compound, case, theory, remark, change in specific resistance relative to the clean grain boundary [fΩ m²], area-normalized resistance [fΩ m²], average probability of electron reflection [%], Landauer–Büttiker conductance per unit area [×10¹⁵ S/m²]
P solute at the (10-13)[1-210] STGB in hcp Ru, "replacing Ru, 2.25 solute atoms per nm²", LAK + Landauer transport, the same calculation in r2SCAN missed its lab check on pure metals' clean boundaries; may not be converged, 0.143, 0.461, 44.9, 0.9725
bcc Mo Σ9 (221)[1-10] symmetrical tilt grain boundary containing F, "interstitial site, solute coverage 1.12 atoms/nm²", PBEsol + Landauer transport, the same calculation in r2SCAN missed its lab check on pure metals' clean boundaries; may not be converged, 0.001, 0.847, 51.2, 0.6041
B at the Σ11 (113)[1-10] STGB in fcc Ir, "interstitial site, solute coverage 2.72 atoms/nm²", PBEsol + Landauer transport, the same calculation in r2SCAN missed its lab check on pure metals' clean boundaries; may not be converged, 0.006, 0.284, 36.8, 1.296
B at the Σ3 (111)[1-10] symmetric tilt grain boundary (coherent twin) in fcc Cu, "interstitial, 3.01 solute atoms per nm²", LAK + Landauer transport, the same calculation in r2SCAN missed its lab check on pure metals' clean boundaries; the solute hardly binds there; the solute's site lies off the boundary plane; may not be converged, 0.207, 0.233, 20.6, 0.8848
P at the Σ3 (112) symmetric tilt boundary with a [1-10] tilt axis in fcc rhodium, "interstitial site, solute coverage 5.65 atoms/nm²", r²SCAN + Landauer transport, this method missed its lab check on pure metals' clean boundaries; may not be converged, 0.118, 0.485, 52.9, 1.090
Si substituting for Sc at the Σ5 (210)[001] symmetric tilt grain boundary in L12 Al3Sc, 2.68 solute atoms/nm², r²SCAN + Landauer transport, this method missed its lab check on pure metals' clean boundaries; may not be converged, 0.42, 1.95, 53.0, 0.2711
substitutional Zn on the Ni site at the Σ5(310)[001] symmetric tilt grain boundary of CsCl-type NiAl, 3.86 solute atoms/nm², PBEsol + Landauer transport, the same calculation in r2SCAN missed its lab check on pure metals' clean boundaries; the solute changed the boundary's structure; may not be converged, 0.168, 0.724, 42.2, 0.5824
interstitial B at the Σ3 (112)[1-10] STGB in CsCl-structured RuAl, 4.59 solute atoms/nm², r²SCAN + Landauer transport, this method missed its lab check on pure metals' clean boundaries; may not be converged, 0.861, 1.52, 67.5, 0.4449
Cu substituting for Si at the Σ11 (113)[1-10] symmetric tilt grain boundary in fluorite CoSi2, 2.13 solute atoms per nm², PBEsol + Landauer transport, the same calculation in r2SCAN missed its lab check on pure metals' clean boundaries; may not be converged, -0.28, 1.59, 56.4, 0.3534